First-principles data

PET-OMat-S+D3(BJ) (machine-learned potential) gives monoclinic bismuth molybdenum tungsten oxide Bi₄MoWO₁₂ (Cm) (remark: doubtful: the cell and its end members may not have kept one structure) a mixing energy relative to Bi₂WO₆ and Bi₂MoO₆ in the C2/m structure of -0.835 meV atom⁻¹.